Calculated properties

Pb3SnS4 (No. 12), (0 1 0) surface plane, 4.1 Å film by HSE03 => computed min. direct gap 2.151 eV
ScAgF4 (P21/c) by HSE06 hybrid DFT => computed min. direct gap 4.405 eV
CdHg4S2Se3 (No. 44), (1 0 0) surface plane, 6.4 Å film by HSE06 hybrid DFT => computed min. direct gap 1.635 eV
RbSbO2 (No. 15), (0 0 1) surface plane, 7.0 Å film by BEEF-vdW => computed min. direct gap 2.555 eV
La2OS2 (No. 36), (0 1 0) surface plane, 7.6 Å film by HSE06 hybrid DFT => computed min. direct gap 3.147 eV
Li4OBr2 (I4/mmm), (100) surface, 5.8 Å film by HSE06 hybrid DFT => computed min. direct gap 4.796 eV
CeTi2O6 (No. 162), (11-20) surface plane, 5.1 Å film by HSE12 => computed min. direct gap 4.177 eV [experiment: bulk CeTi2O6 (C2/m): band gap 2.7 eV]
CdO (No. 223), (1 1 0) surface plane, 8.8 Å film by HSE06 hybrid DFT => computed min. direct gap 1.980 eV [experiment: bulk CdO (rock salt, Fm-3m): smallest direct gap 2.3 eV]
InGaSb2 (Pmn21) by HSE06 hybrid DFT => computed min. direct gap 0.388 eV [experiment: Ga0.5In0.5Sb (alloy, F-43m): band gap 0.43 eV]
RaPo (No. 225), (1 1 0) surface plane, 12.9 Å film by HSE06 hybrid DFT => computed min. direct gap 1.466 eV
KMnO4, (001) film, about 11 Å thick by PBEsol+U => computed min. direct gap 2.079 eV
MgZn2F6 (P-31m) by r2SCAN meta-GGA => computed min. direct gap 5.645 eV
Cu2O3 (No. 43) by HISS => computed min. direct gap 2.337 eV
CaLaAsSe (No. 160), (11-20) surface plane, 12.8 Å film by DFT (PBEsol) => computed min. direct gap 0.746 eV
SiSe (Cmc21) by DFT-LDA => computed min. direct gap 0.605 eV
Tl2HgGeTe4 (No. 121), (1 0 0) surface plane, 12.5 Å film by HISS+SOC => computed min. direct gap 1.087 eV
AgOF (No. 12), (0 1 0) surface plane, 4.8 Å film by HISS (remark: doubtful: the cells may be in different spin or electronic states, so their differences needn't come from the stated change) => computed min. direct gap 1.004 eV
Li2SrGeS4 (No. 121), (1 0 0) surface plane, 13.0 Å film by HSE06 hybrid DFT => computed min. direct gap 3.424 eV [experiment: bulk Li2SrGeS4 (tetragonal, I-42m): band gap 3.75 eV]
HgZn4S3Se2 (No. 44), (0 1 0) surface plane, 7.9 Å film by DFT (PBEsol) => computed min. direct gap 1.509 eV
Rb2LiAlH6 (Fm-3m), (110) surface, 11.3 Å film by r2SCAN+D4+SOC => computed min. direct gap 2.790 eV
Ca5Pb3 (P63/mcm), (10-11) surface, 10.4 Å film by HSE06 hybrid DFT => computed min. direct gap 0.274 eV
KCNSe (No. 57), (0 1 0) surface plane, 13.4 Å film by HSE06@PBE => computed min. direct gap 4.655 eV
KAs2 (C2/m), (110) surface, 13.7 Å film by HSE06 hybrid DFT => computed min. direct gap 1.172 eV
GaAl3N2P2 (Cm), (010) surface, 3.5 Å film by HSE06 hybrid DFT => computed min. direct gap 3.505 eV